Simulation summary

When an O atom (bonded to 2 Ga and 1 Zn at 1.81 to 2.01 Å) in low-density a-InGaZnO4 (ρ = 5.24 g/cm³) (quenched sample no. 8, free of defects) is calculated with HSE06 on r2SCAN geometries (remark: such values missed their lab check; a learned potential made the glass), the ¹⁷O NMR quadrupolar coupling parameter C_Q is 5.12 MHz.
We ran ωB97M-V/SMD//B3LYP-D4 with no outer waters on the [CdCl3(H2O)3]⁻ anion in water (geometry: distorted octahedral, multiplicity: 1) and found that its HOMO level is -9.582 eV, its LUMO eigenvalue (state may have diffuse character) is 0.578 eV, its Gibbs energy of solvation in a continuum solvent is -270.3 kJ mol⁻¹ and its dipole moment about the center of mass is 9.46 D.
When an O atom (bonded to 3 In and 1 Ga; 3.31 Å from the defect) at interstitial H (charge -1; as H on metal; nearest metals Ga at 1.6 Å, Ga at 2.1 Å, Ga at 3.1 Å, In at 3.2 Å and In at 3.2 Å) in non-crystalline In–Ga–Zn oxide with [In]:[Ga]:[Zn] = 3:1:1 is calculated with LAK on r2SCAN geometries (remark: such values missed their lab check; a learned potential made the glass; usually not the lowest form at this charge), the ¹⁷O NMR quadrupolar coupling parameter C_Q is 2.60 MHz.
We ran r2SCAN+rVV10//rev-vdW-DF2 on CH3OH adsorbed on the Al/Co-terminated CoAl(110) surface (remark: the same calculation in rev-vdW-DF2 missed its lab check on binding energies; the slab's lower magnetic state isn't used) and found that its Gibbs adsorption energy within the harmonic approximation at 200 °C and 10 Pa is 0.50 eV, its Gibbs adsorption energy within the harmonic approximation at 300 °C and 10 Pa is 0.73 eV and its Gibbs adsorption energy within the harmonic approximation at 400 °C and 10 Pa is 0.95 eV.
We ran HSE on a complex of the hydrogen interstitial and silicon-site germanium in alpha-quartz silicon(IV) oxide (charge 0, spin 1/2, about C1 symmetry, nucleus: O with 2 Si at 1.61 to 1.62 Å, 2.79 Å from the atom with the most spin) (remark: this charge is never the stable one) and found that its ¹⁷O HFC principal value Aii (lowest in magnitude) is -54.6 MHz, its intermediate-magnitude principal value of the ¹⁷O hyperfine tensor is -54.8 MHz, its ¹⁷O A-tensor eigenvalue of largest magnitude is -82.0 MHz and its A_iso^core(¹⁷O) is 6.31 MHz.
When the 180° domain wall on the (31-40) plane in wurtzite BeO (kinked IDB*, kink spacing 3½ cells, migrating by kink motion, +2% biaxial strain perpendicular to the polar axis) is calculated with r2SCAN+rVV10, the average beryllium bond length within a domain is 1.661 Å, the mean bond distance around Be atoms at the domain wall is 1.656 Å and the average bond distance around Be in the transition state of domain-wall migration is 1.653 Å.
We ran r2SCAN+rVV10 on Ti(NMe2)4 adsorbed on Si(100)-(2×1), with one F on each dimer atom (coverage 0.85 per nm², reacted: split into TiC6H18N3F (with F from the surface, unbound) and C2H6N (on Si), 1 Ti-N bond opened) (remark: not checked against measurements; other products may be lower) and found that its reactive adsorption energy from the gas (negative if exothermic) is -1.77 eV.
When interstitially incorporated Cu in amorphous Si2N2O (ground-state site in each structural model, averaged over models) is calculated with PBEsol on r2SCAN geometries (remark: not checked against measurements; a learned potential made the glass; the guest binds to a flaw of the glass in some cells; inside a band), the (1+/2+) level relative to the valence band maximum is -0.82 eV.
We ran r²SCAN on an O atom (bonded to 4 Zn; 3.12 Å from the defect) at interstitial H (charge -1; as H on metal; nearest metals Zn at 1.6 Å, Zn at 1.7 Å, Ga at 2.3 Å, Zn at 2.9 Å and Zn at 3.0 Å) in non-crystalline In–Ga–Zn oxide with [In]:[Ga]:[Zn] = 1:3:6 (remark: such values missed their lab check; a learned potential made the glass; usually not the lowest form at this charge) and found that its ¹⁷O NMR quadrupolar coupling parameter C_Q is 2.34 MHz and its ηQ is 0.43.
When substitutional Nb on the Rh sublattice at an anti-phase boundary on (110) in RhAl (rhodium aluminide) in Pm-3m, cubic (shift vector 1/2[1-11], laterally offset from the ideal fault structure) is calculated with PBEsol on r2SCAN geometries (remark: not checked against measurements; the guest's magnetic state differs between sites; this method finds another magnetic state), the ΔE_seg (site adjacent to the fault plane, nearest position, negative = segregation favored) is -0.709 eV.
We ran HSE06 ΔSCF on a Hf atom (bonded to 6 O at 2.10 to 2.52 Å and 1 Hf at 3.81 Å; 1.9 Å from the defect's centre; 1.4 Å into the monoclinic HfO2 from the interface) at an O vacancy (charge -1; spin moment 1 μB; 1.5 Å into the monoclinic HfO2 from the interface) in a stack of monoclinic HfO2(001) on amorphous SiO2 (remark: atoms' shifts narrowly missed their lab check; one small model of the interface; the mean of any spin-split line; the frozen core made Hf's shifts 21% too large in test molecules) and found that its Hf 4f core-electron binding energy (CEBE) minus its mean inside the monoclinic HfO2 without the defect is -1.48 eV.
We ran r2SCAN on r2SCAN+rVV10 geometries on a Si atom (bonded to 3 H and N; one of 3 alike) of intact adsorbed trisilylamine on Ir(111) surface with a 1/4 ML (2×2) oxygen overlayer in fcc hollow sites (θ = 0.98 nm⁻²) (remark: at best metastable, as a reacted form is lower) and found that its net Bader charge of the silicon atom in the ground state is 2.68 e, its final-state Bader charge of Si, including the core-hole charge is 1.85 e and its adsorbate Bader electron gain in the core-hole state (overstates charge transfer) is 0.45.
When an adlayer of EtCp on Al-terminated RuAl(100) (simulation cell of 1.07 nm² in the surface plane) is calculated with rev-vdW-DF2, the surface work function at 0.9 adsorbates/nm² is 3.40 eV, the average Bader charge per adsorbate at a coverage of 0.9 nm⁻² is -0.84 e, the surface work function at 1.9 adsorbates/nm² is 3.40 eV, the average Bader charge per adsorbate at a coverage of 1.9 nm⁻² is -0.82 e, the surface work function at 2.8 adsorbates/nm² is 3.54 eV and the average Bader charge per adsorbate at a coverage of 2.8 nm⁻² is -0.79 e.
We ran HSE on S_ad on free-standing ML 2H-WS2 (remark: such values missed their lab check) and found that its acceptor ionization energy (1-/0) is 2.75 eV, its (1-/0) level's depth below the conduction band minimum is -0.39 eV and its Fermi-level position of the 0/-1 charge-state transition, with the vacuum level as zero is -3.36 eV.
When aluminum-site magnesium in wurtzite aluminium nitride (most stable configuration of each charge state) is calculated with HSE (remark: not checked against measurements), the acceptor ionization energy (1-/0) is 0.68 eV, the ∂(ε(0/-1) − E_VBM)/∂P is -2 meV/GPa and the ∂(E_CBM − ε(0/-1))/∂P is 46 meV/GPa. In experiments on AlN (P63mc), the defect level above the valence band is 510 meV (for Mg, acceptor, approximate value, optical and electrical measurements).
When Sc-substituted wurtzite GaN (12.5% cation-site substitution) (stress-free, Ga42Sc6N48 SQS supercell, one configuration) is calculated with r2SCAN+rVV10, the crystallographic density is 5.743 g/cm^3, the effective polar phonon frequency for E ⊥ c is 550 1/cm and the effective IR-active phonon frequency for E ∥ c is 512 1/cm.
We ran GGA-PBEsol on (B, Y)-codoped w-AlN with B on 16.7% and Y on 16.7% of cation sites (unstressed single-domain crystal, disorder represented by a single Al32B8Y8N48 quasirandom cell) (remark: not checked against measurements) and found that its 33 component of the piezoelectric stress tensor e is 1.98 C m⁻², its 31 component of the piezoelectric stress tensor e is -0.49 C m⁻², its 15 component of the piezoelectric stress tensor e is -0.37 C m⁻² and its effective piezoelectric stress coefficient e31,f of a clamped film is -1.30 C m⁻².
When the electron-induced cleavage of a free HfCl2(OH) molecule into neutral HfCl2, the OH⁺ fragment ion and 2 outgoing electrons is calculated with ωB97M-V//ωB97X-D3(BJ) (remark: not checked against measurements), the thermodynamic threshold energy at 0 K is 18.52 eV.
We ran PBEsol + defect scattering theory on silicon-site tungsten in ZrSi2 (zirconium disilicide) in Cmcm, orthorhombic (Wyckoff 4c site of Si, shortest interatomic distance 2.60 Å (to Si)) (remark: not checked against measurements) and found that its Δρ0,avg/c in the dilute limit is 123 μΩ cm per at.%.
We ran r2SCAN+rVV10 on 1T-PtS2 monolayer, free-standing, with adjacent upper-face and lower-face S vacancies at minimum separation and one Pd atom (initial adsorption site, periodic layer of 46 atoms per supercell) and found that its HOMO energy relative to the vacuum level on the atom's side is -5.95 eV and its lowest unoccupied level relative to vacuum on the atom side is -4.93 eV.
When a Ga atom (bonded to 3 C, and to N of the surface) of intact adsorbed GaMe3 on amorphous Si3N4 with 4.3 NH2 and 4.3 NH per nm² (coverage 0.86 per nm²) is calculated with r2SCAN ΔSCF on r2SCAN+rVV10 geometries (remark: its lab check passed, but had no case like this; one small patch, and a learned potential made the glass; the surface is metastable, as it has a lower form; its calibration, in a metal, may not carry over), the Ga 2p3/2 binding energy (referenced to the vacuum level of the adsorbate-free surface, calibrated to one measured line) is 1120.24 eV.
When an O atom (bonded to 2 In and 1 Ga; 2.78 Å from the defect) at interstitial H (charge -1; as a hydroxyl; nearest metals In at 2.8 Å, In at 2.8 Å, In at 2.9 Å, In at 3.0 Å and In at 3.1 Å) in non-crystalline In–Ga–Zn oxide with [In]:[Ga]:[Zn] = 2:1:1 is calculated with r²SCAN (remark: not checked against measurements; a learned potential made the glass; it may ionize in a larger cell; metals trap two of the electrons, and in HSE06 such forms are almost never as stable as charge +1; includes a lasting rearrangement of the glass; without the cell's charged background, about 0.2 eV higher per unit of positive charge; with the core hole its sign may differ), the initial-state ΔBE(O 1s) vs. the O mean in the defect-free film is 0.27 eV and the initial-state ΔBE(O 1s) vs. the same atom without the defect is -0.17 eV.
We ran r²SCAN on Mg migration by the vacancy mechanism in NiAl in Pm-3m (on Ni's site, paired with a vacancy of Ni, rich limits set by the pure elements or spontaneous vacancies, ignoring other compounds) (remark: this method missed its lab check; an upper bound; diffusion in real samples may be far faster) and found that its diffusion activation energy at the equilibrium vacancy concentration under Ni-rich conditions is 3.81 eV and its diffusion activation energy at the equilibrium vacancy concentration under Al-rich conditions is 2.76 eV.
We ran ωB97M-V//ωB97X-D3(BJ) on the gas-phase ligand exchange Al(CH3CH(CH3)O)(CH3)2 + Si2H6 → AlH(CH3CH(CH3)O)(CH3) + CH3SiH2SiH3 and found that its κ_Eckart (highest TS, 100 °C) is 1.1, its κ_Eckart (highest TS, 200 °C) is 1.1, its κ_Eckart (highest TS, 300 °C) is 1 and its κ_Eckart (highest TS, 400 °C) is 1.